{"formula": "threefold-coordinated Ge atom bonded to three Si atoms near the interface of strain-relaxed Si₀.₇₅Ge₀.₂₅(001) with SiO₂", "case": "Si₀.₇₅Ge₀.₂₅ side of interface 2, d = 0.6 Å", "xc": "HSE", "remark": "one site in one model", "integrated spin density in charge state +1 [μ_B]": 0.00, "minimum bond length at the Ge atom (Ge–Si bond), charge state +1 [Å]": 2.321, "net atomic charge on the Ge atom from IAO population analysis, charge state +1 [e]": 0.23}
{"formula": "Si vacancy with added H near the interface of SiO2 on Si(001) (model 3)", "case": "3.4 Å from interface 1 on the Si side", "xc": "HSE", "remark": "one site in one model", "integrated spin density in charge state -1 [μ_B]": 0.00, "minimum bond length at the H atom (H–Si bond), charge state -1 [Å]": 1.493, "net atomic charge on the H atom from IAO population analysis, charge state -1 [e]": -0.10}
{"formula": "an O vacancy near the interface of amorphous SiO2 on amorphous InGaZnO4 (model 2)", "case": "4.4 Å into the amorphous SiO2 from interface 1, at a site bonded to 2 Si", "xc": "HSE", "remark": "one site in one model", "integrated spin density in charge state +1 [μ_B]": 1, "shortest distance between Si atoms on opposite sides of the vacancy, charge state +1 [Å]": 3.19, "Hirshfeld spin on the main spin-bearing atom, Si, q = +1 [μ_B]": 0.67}
{"formula": "oxygen vacancy with incorporated hydrogen near the interface between amorphous HfO₂ and the amorphous Al₂O₃ beneath it", "case": "0.1 angstroms inside the Al₂O₃ (amorphous) from interface 1", "xc": "HSE", "remark": "one site in one model; the passivant doesn't stay bonded at the defect; its depth differs with its charge", "integrated spin density in charge state +3 [μ_B]": 0.00, "minimum bond length at the H atom (H–O bond), charge state +3 [Å]": 0.975, "net atomic charge on the H atom from IAO population analysis, charge state +3 [e]": 0.37}
{"formula": "N vacancy near the SiO₂/GaN interface, polar faces of GaN", "case": "5.9 Å deep in GaN from interface 2, the N-polar (000-1) face of GaN in contact with SiO₂, 4-fold Ga coordinated", "xc": "HSE", "remark": "one site in one model", "integrated spin density in charge state +1 [μ_B]": 0.00, "shortest distance between Ga atoms on opposite sides of the vacancy, charge state +1 [Å]": 3.16}
{"formula": "an O vacancy near the interface of SiO2 on 4H-SiC(11-20)", "case": "2.0 Å into the amorphous SiO2 from interface 1, at a site bonded to 2 Si", "xc": "HSE", "remark": "one site in one model; the carrier is trapped on other atoms nearby", "integrated spin density in charge state -1 [μ_B]": 1, "shortest distance between Si atoms on opposite sides of the vacancy, charge state -1 [Å]": 2.38, "Hirshfeld spin on the main spin-bearing atom, C, q = -1 [μ_B]": 0.50}
{"formula": "an extra Ru atom in hydrogenated amorphous silicon carbide (SiC:H) with 42% H", "case": "charge 0, mean over cells", "xc": "r²SCAN", "remark": "the glass is a bond-switching model", "total spin moment at the initial state (IS) of the hop [μ_B]": 0, "shortest interatomic distance to Ru in the initial state of migration [Å]": 1.59, "distortion energy of the amorphous matrix in the initial state of migration [eV]": 4.80}
{"formula": "O replacing one P atom in isolated phosphorene", "xc": "HSE", "remark": "such sites, shapes and spins missed their lab check", "total magnetic moment (spin only) in charge state -1 [μ_B]": 0.0, "minimum O–P distance for defect charge -1 [Å]": 1.65, "net Bader charge of O in the -1 charge state [e]": -1.57}